Calculations on zinc telluride with r²SCAN+rVV10 (remark: no self-trapped carrier was found) yield a hole self-trapping energy of 0.00 eV.
With r²SCAN+rVV10, we obtain for CdIn4Sb4Se (space group Cm) (remark: no self-trapped carrier was found) a hole self-trapping energy of 0.00 eV.
With r2SCAN meta-GGA, we obtain for the rubidium strontium niobium oxide Rb2SrNb2O7 (space group Fmm2) a hole self-trapping energy of 0.69 eV, a depth of the self-trapped hole's level of 1.87 eV and a depth of the level of a hole self-trapped on O of 1.87 eV.
Calculations on the barium tin sulfide BaSnS3 (space group P212121) with r2SCAN meta-GGA yield a hole self-trapping energy of 0.419 eV and a depth of the self-trapped hole's level of 1.24 eV.
With r²SCAN+rVV10, we obtain for zinc-blende copper(I) bromide (remark: no self-trapped carrier was found) a hole self-trapping energy of 0.00 eV.
With r2SCAN meta-GGA, we obtain for the thallium lanthanum molybdenum oxide TlLaMo2O8 (space group I-4) a hole self-trapping energy of 0.544 eV and a depth of the self-trapped hole's level of 1.34 eV.
With r2SCAN meta-GGA, we obtain for the scandium indium sulfide ScInS3 (space group I41/amd) a hole self-trapping energy of 0.37 eV and a depth of the self-trapped hole's level of 1.23 eV.
With r2SCAN meta-GGA, we obtain for Ba2PBr (space group R-3m) a hole self-trapping energy of 0.26 eV and a depth of the self-trapped hole's level of 0.61 eV.
Calculations on ordered Cd0.2Zn0.8Te (space group P3m1) with r²SCAN+rVV10 (remark: no self-trapped carrier was found) yield a hole self-trapping energy of 0.00 eV.
With r2SCAN meta-GGA, we obtain for Rb2HgSnTe4 (space group I-42m) (remark: no self-trapped carrier was found) a hole self-trapping energy of 0.00 eV.
With r2SCAN meta-GGA, we obtain for ordered CdTe0.25Se0.75 (space group Pmm2) (remark: no self-trapped carrier was found) a hole self-trapping energy of 0.00 eV.
Calculations on titanium(IV) carbonate (space group Pa-3) with r²SCAN+rVV10 yield a hole self-trapping energy of 0.538 eV and a depth of the self-trapped hole's level of 1.70 eV.
Calculations on Cd2Si2As3P (space group C2) with r2SCAN meta-GGA (remark: no self-trapped carrier was found) yield a hole self-trapping energy of 0.00 eV.
With r2SCAN meta-GGA, we obtain for Ag2InBSe4 (space group I-4) (remark: no self-trapped carrier was found) a hole self-trapping energy of 0.00 eV.
With r2SCAN meta-GGA, we obtain for TlPaO3 (space group Pm-3m) (remark: no self-trapped carrier was found) a hole self-trapping energy of 0.00 eV.
Calculations on the hafnium tin oxide Hf3SnO8 (space group P-1) with r2SCAN meta-GGA yield a hole self-trapping energy of 0.61 eV, a depth of the self-trapped hole's level of 1.61 eV and a depth of the level of a hole self-trapped on O of 1.61 eV.